Simulation summary

compound & system & functional & remark & result \\
\hline
amorphous gallium zinc oxide with an atomic Ga:Zn ratio of 1:2 & O atom (bonded to 1 Ga and 3 Zn; 2.61 Å from the defect) at interstitial H (charge +1; as a hydroxyl; nearest metals Ga at 2.4 Å, Zn at 2.5 Å, Zn at 2.5 Å, Zn at 2.7 Å and Zn at 2.7 Å) & LAK on r2SCAN geometries & such values missed their lab check; a learned potential made the glass; includes a lasting rearrangement of the glass & quadrupole coupling C_Q of ¹⁷O 2.32 MHz \\
amorphous In-Zn oxide (In:Zn = 1:2) & O atom (bonded to 1 In and 3 Zn; 2.68 Å from the defect) at interstitial H (charge +1; as a hydroxyl; nearest metals Zn at 2.2 Å, Zn at 2.5 Å, In at 2.6 Å, In at 2.6 Å and In at 2.8 Å) & LAK on r2SCAN geometries & such values missed their lab check; a learned potential made the glass & quadrupole coupling C_Q of ¹⁷O 3.70 MHz \\
amorphous indium zinc oxide with an atomic In:Zn ratio of 5:1 & O atom (bonded to 4 In; 3.03 Å from the defect) at an O vacancy (charge 0; the missing O was bonded to 2 In and 1 Zn; nearest metals Zn at 1.7 Å, In at 2.1 Å, In at 2.5 Å, Zn at 2.7 Å and In at 3.0 Å) & HSE06 on r2SCAN geometries & such values missed their lab check; a learned potential made the glass; it may ionize in a larger cell & quadrupole coupling C_Q of ¹⁷O 3.09 MHz \\
Ga2O3 in the amorphous phase & O atom (bonded to 3 Ga; 2.94 Å from the defect) at an O vacancy (charge 0; the missing O was bonded to 3 Ga; nearest metals Ga at 1.6 Å, Ga at 1.7 Å, Ga at 1.8 Å, Ga at 3.2 Å and Ga at 3.4 Å) & DFT (r2SCAN) & such values missed their lab check; a learned potential made the glass & quadrupole coupling C_Q of ¹⁷O 5.11 MHz; field-gradient asymmetry η 0.33 \\
amorphous In-Ga oxide (In:Ga = 1:5) & O atom (bonded to 1 In and 2 Ga; 3.07 Å from the defect) at an O vacancy holding one H (charge -1; as H on metal; the missing O was bonded to 1 In and 2 Ga; nearest metals In at 1.9 Å, Ga at 2.0 Å, Ga at 2.8 Å, Ga at 3.5 Å and Ga at 3.6 Å) & LAK on r2SCAN geometries & such values missed their lab check; a learned potential made the glass; it may ionize in a larger cell; metals trap two of the electrons, and in HSE06 such forms are almost never as stable as charge +1 & quadrupole coupling C_Q of ¹⁷O 4.48 MHz \\
amorphous 2:1:3 indium-gallium-zinc oxide & O atom (bonded to 2 Ga and 1 Zn; 3.43 Å from the defect) at interstitial H (charge +1; as a hydroxyl; nearest metals Ga at 2.5 Å, In at 2.5 Å, Ga at 2.8 Å, Zn at 2.9 Å and In at 2.9 Å) & DFT (r2SCAN) & such values missed their lab check; a learned potential made the glass; the sign means little, as η is near 1 & quadrupole coupling C_Q of ¹⁷O -3.99 MHz; field-gradient asymmetry η 0.93 \\
amorphous In-Ga-Zn oxide (In:Ga:Zn = 1:4:1) & O atom (neighbours Ga at 1.86 Å (which has 4 O), Ga at 1.96 Å (3 O), In at 2.14 Å (6 O); 2.28 Å from the defect) at an O vacancy (charge 0; the missing O was bonded to 3 Ga; nearest metals Ga at 1.2 Å, Ga at 1.7 Å, Ga at 3.0 Å, Zn at 3.1 Å and Ga at 3.5 Å) & HSE06 on r2SCAN geometries & such values missed their lab check; a learned potential made the glass & quadrupole coupling C_Q of ¹⁷O 5.71 MHz; field-gradient asymmetry η 0.62 \\
amorphous gallium zinc oxide with an atomic Ga:Zn ratio of 2:1 & O atom (bonded to 3 Ga; 2.53 Å from the defect) at interstitial H (charge -1; as a hydroxyl; nearest metals Ga at 2.4 Å, Ga at 2.4 Å, Ga at 2.7 Å, Zn at 2.8 Å and Ga at 3.1 Å) & LAK on r2SCAN geometries & such values missed their lab check; a learned potential made the glass; metals trap two of the electrons; includes a lasting rearrangement of the glass & quadrupole coupling C_Q of ¹⁷O 5.40 MHz \\
amorphous Ga-Zn oxide (Ga:Zn = 1:1) & O atom (bonded to 4 Zn; 3.20 Å from the defect) at an O vacancy (charge 0; the missing O was bonded to 2 Ga and 1 Zn; nearest metals Ga at 1.6 Å, Zn at 1.7 Å, Ga at 2.8 Å, Zn at 3.0 Å and Ga at 3.2 Å) & HSE06 on r2SCAN geometries & such values missed their lab check; a learned potential made the glass & quadrupole coupling C_Q of ¹⁷O -3.96 MHz \\
amorphous indium gallium oxide with an atomic In:Ga ratio of 1:1 & O atom (bonded to 2 In and 1 Ga; 3.28 Å from the defect) at an O vacancy holding one H (charge +1; as H on metal; the missing O was bonded to 1 In and 2 Ga; nearest metals Ga at 1.9 Å, In at 2.2 Å, Ga at 2.4 Å, Ga at 2.9 Å and Ga at 3.5 Å) & DFT (r2SCAN) & such values missed their lab check; a learned potential made the glass & quadrupole coupling C_Q of ¹⁷O 4.33 MHz; field-gradient asymmetry η 0.61 \\
amorphous indium gallium oxide with an atomic In:Ga ratio of 3:1 & O atom (bonded to 2 In and 1 Ga at 1.95 to 2.11 Å), defect-free quenched configuration #7 & LAK on r2SCAN geometries & such values missed their lab check; a learned potential made the glass & quadrupole coupling C_Q of ¹⁷O 4.25 MHz \\
amorphous 2:1:2 indium-gallium-zinc oxide & O atom (bonded to 1 In, 1 Ga and 2 Zn at 1.89 to 2.46 Å), defect-free quenched configuration #6 & LAK on r2SCAN geometries & such values missed their lab check; a learned potential made the glass & quadrupole coupling C_Q of ¹⁷O -2.08 MHz \\
amorphous 2:1:1 indium-gallium-zinc oxide & O atom (bonded to 1 In, 1 Ga and 1 Zn; 3.99 Å from the defect) at an O vacancy with one H 2.3 Å away (charge -1; as H on metal; the missing O was bonded to 1 In and 2 Ga; the metals nearest to the vacant site are Ga at 1.7 Å, In at 1.7 Å, Ga at 2.2 Å, Zn at 3.2 Å and In at 3.2 Å) & HSE06 on r2SCAN geometries & such values missed their lab check; a learned potential made the glass; it may ionize in a larger cell; metals trap two of the electrons, and in HSE06 such forms are almost never as stable as charge +1 & quadrupole coupling C_Q of ¹⁷O 5.27 MHz \\
amorphous indium zinc oxide with an atomic In:Zn ratio of 1:5 & O atom (bonded to 1 In and 3 Zn; 3.80 Å from the defect) at interstitial H (charge +1; as a hydroxyl; nearest metals Zn at 2.3 Å, Zn at 2.4 Å, Zn at 2.8 Å, Zn at 2.8 Å and Zn at 2.8 Å) & DFT (r2SCAN) & such values missed their lab check; a learned potential made the glass & quadrupole coupling C_Q of ¹⁷O -4.50 MHz; field-gradient asymmetry η 0.53 \\
amorphous 2:3:1 indium-gallium-zinc oxide & O atom (bonded to 2 In and 1 Ga; 3.15 Å from the defect) at an O vacancy (charge 0; the missing O was bonded to 2 In and 2 Ga; nearest metals Ga at 1.7 Å, In at 1.9 Å, Ga at 2.6 Å, In at 2.7 Å and Ga at 3.6 Å) & LAK on r2SCAN geometries & such values missed their lab check; a learned potential made the glass & quadrupole coupling C_Q of ¹⁷O 4.48 MHz \\
amorphous 1:3:2 indium-gallium-zinc oxide & O atom (bonded to 1 In and 3 Ga; 1.83 Å from the defect) at an O vacancy (charge +2; the missing O was bonded to 1 In and 2 Ga; nearest metals In at 2.2 Å, Ga at 2.4 Å, Ga at 2.8 Å, Ga at 2.9 Å and Zn at 3.0 Å) & HSE06 on r2SCAN geometries & such values missed their lab check; a learned potential made the glass & quadrupole coupling C_Q of ¹⁷O 1.73 MHz \\
amorphous indium gallium oxide with an atomic In:Ga ratio of 1:2 & O atom (bonded to 3 In at 2.10 to 2.11 Å), defect-free quenched configuration #6 & LAK on r2SCAN geometries & such values missed their lab check; a learned potential made the glass & quadrupole coupling C_Q of ¹⁷O 2.69 MHz \\
amorphous In-Ga-Zn oxide (In:Ga:Zn = 1:3:6) & O atom (bonded to 2 Ga and 2 Zn; 1.78 Å from the defect) at an O vacancy with one H 4.0 Å away (charge -1; as H on metal; the missing O was bonded to 2 Ga and 2 Zn; the metals nearest to the vacant site are Ga at 1.3 Å, Zn at 1.8 Å, Zn at 2.0 Å, Zn at 3.1 Å and Ga at 3.6 Å) & LAK on r2SCAN geometries & such values missed their lab check; a learned potential made the glass; metals trap two of the electrons, and in HSE06 such forms are almost never as stable as charge +1; includes a lasting rearrangement of the glass & quadrupole coupling C_Q of ¹⁷O 2.47 MHz \\
InGaZnO4 in the amorphous phase & O atom (bonded to 1 In, 2 Ga and 1 Zn; 2.40 Å from the defect) at an O vacancy holding one H (charge -1; as H on metal; the missing O was bonded to 2 Ga and 1 Zn; nearest metals Ga at 1.4 Å, Zn at 1.9 Å, Ga at 2.3 Å, Ga at 3.0 Å and Zn at 3.4 Å) & HSE06 on r2SCAN geometries & such values missed their lab check; a learned potential made the glass; it may ionize in a larger cell; metals trap two of the electrons, and in HSE06 such forms are almost never as stable as charge +1; the sign means little, as η is near 1 & quadrupole coupling C_Q of ¹⁷O 2.75 MHz \\
amorphous indium gallium oxide with an atomic In:Ga ratio of 2:1 & O atom (bonded to 3 In and 1 Ga; 3.09 Å from the defect) at an O vacancy (charge 0; the missing O was bonded to 1 In and 2 Ga; nearest metals Ga at 1.5 Å, In at 2.1 Å, Ga at 2.1 Å, In at 3.0 Å and In at 3.5 Å) & DFT (r2SCAN) & such values missed their lab check; a learned potential made the glass & quadrupole coupling C_Q of ¹⁷O 3.57 MHz; field-gradient asymmetry η 0.71 \\
amorphous 3:1:1 indium-gallium-zinc oxide & O atom (bonded to 1 In, 1 Ga and 2 Zn; 2.94 Å from the defect) at interstitial H (charge -1; as H on metal; nearest metals In at 1.9 Å, In at 2.2 Å, Ga at 2.8 Å, Zn at 2.9 Å and In at 2.9 Å) & LAK on r2SCAN geometries & such values missed their lab check; a learned potential made the glass; usually not the lowest form at this charge & quadrupole coupling C_Q of ¹⁷O 1.40 MHz \\
amorphous In-Ga-Zn oxide (In:Ga:Zn = 1:1:2) & O atom (bonded to 1 Ga and 2 Zn; 2.90 Å from the defect) at an O vacancy holding two H (charge 0; as two H on metals; the missing O was bonded to 1 Ga and 2 Zn; nearest metals Ga at 1.9 Å, Zn at 1.9 Å, Zn at 2.1 Å, Zn at 3.1 Å and Ga at 3.3 Å) & DFT (r2SCAN) & such values missed their lab check; a learned potential made the glass & quadrupole coupling C_Q of ¹⁷O 4.26 MHz; field-gradient asymmetry η 0.43 \\
amorphous Ga-Zn oxide (Ga:Zn = 1:5) & O atom (bonded to 4 Zn; to 5 Zn without the defect; 3.16 Å from the defect) at an O vacancy (charge +2; the missing O was bonded to 1 Ga and 2 Zn; nearest metals Ga at 2.4 Å, Zn at 2.7 Å, Zn at 2.7 Å, Zn at 2.7 Å and Zn at 2.8 Å) & LAK on r2SCAN geometries & such values missed their lab check; a learned potential made the glass & quadrupole coupling C_Q of ¹⁷O 4.24 MHz \\
amorphous In-Zn oxide (In:Zn = 1:1) & O atom (bonded to 3 In and 1 Zn; 3.78 Å from the defect) at interstitial H (charge +1; as a hydroxyl; nearest metals Zn at 2.5 Å, Zn at 2.5 Å, In at 2.7 Å, In at 3.0 Å and In at 3.0 Å) & LAK on r2SCAN geometries & such values missed their lab check; a learned potential made the glass & quadrupole coupling C_Q of ¹⁷O 3.52 MHz \\